Computed values

B2GP-PLYP-D3(BJ)//ωB97X-D3(BJ) predicts that H⁻ production by DEA to gas-phase AlH(OH)2 with Al(OH)2 as the neutral fragment (remark: not checked against measurements) has a thermochemical threshold at 0 K of 3.07 eV. ωB97X-D3(BJ) gives gaseous AsMe2(iPr)⁺ (doublet, cation of: isopropyldimethylarsine) a shortest center-to-ligand As-C distance of 1.913 Å, a longest centre–ligand distance r_max(As–C) of 1.941 Å, a C-As-C bond angle (min.) of 110 deg and a θ_max(C–As–C) of 112 deg. transition-state theory on rev-vdW-DF2//r2SCAN+rVV10 gives methoxo(methyl)bis(methylcyclopentadienyl)hafnium adsorbed on amorphous SiO2 with 4.1 Si-CH3 groups/nm² (1.45 nm² cell) (remark: not checked against measurements; one patch of a glass that a learned potential made; the slab may have a lower form) an Arrhenius E_a for molecular desorption at 250 °C of 0.55 eV, a log10 of the molecular desorption rate constant in s⁻¹ at 150 °C of 11.7 and a log10 of the molecular desorption rate constant in s⁻¹ at 250 °C of 13.0. HSE06-D3(BJ)//r2SCAN+rVV10 with a ωB97M-V cluster correction gives the etch step (*Ge)(*Si)SiCl2 → the surface without it + SiCl2(g) (SiCl2 leaving; once the site has reacted with 1 Cl2) on Si0.5Ge0.5(100) 2×1 with a single Cl bonded to each dimer atom (1.22 nm² cell) (remark: not checked against measurements; includes the strain of a crowded layer; one random arrangement of the alloy) a reaction energy with the adsorbed products as the final state of 1.63 eV. ωB97M-V/SMD//B3LYP-D4 with 12 explicit outer waters gives the solution equilibrium [MoO4]^2- + C6H6O <=> [MoO3(C6H5O)(OH)]^2- with water as the solvent (ligand, in any protonation state: phenolate) (remark: not checked against measurements, and ωB97M-V/SMD's mean absolute error on binding constants is 1.8 log units) a base-10 logarithm of the equilibrium constant at 25 °C of -8.5 and a standard Gibbs free energy of reaction at 25 °C of 48.4 kJ mol⁻¹. PBEsol + Landauer transport predicts that fcc Rh Σ5 (210)[001] symmetric tilt grain boundary with Ru segregant (substituting for Rh, 6.19 solute atoms per nm²) (remark: the same calculation in r2SCAN missed its lab check on pure metals' clean boundaries; may not be converged) has a segregation-induced change in GB specific resistance of 0.125 fΩ m², a specific resistance (resistance × area) of 0.442 fΩ m², an average probability of electron reflection of 50.9 % and a Landauer conductance divided by cross-sectional area of 1.150 ×10¹⁵ S/m². RPBE//rev-vdW-DF2 gives the surface reaction IrH(PF3)3* → Ir(PF3)3* + H* on the Si-terminated IrSi(011) surface (axes b < a < c) (remark: this method puts whole depositions too far uphill) a Δ_rE for separately adsorbed species of -0.36 eV. rev-vdW-DF2 gives an ordered monolayer of the thiol C6HF5S (R-SH → RS* + ½ H2, R = pentafluorophenyl) on adsorbate-free Cu(111) surface (remark: this kind of calculation missed its lab check; without the metal adatoms that real thiolates bind) a most favourable monolayer density in terms of energy per molecule (of 2.6, 3.04 and 3.64) of 3.04 molecules/nm².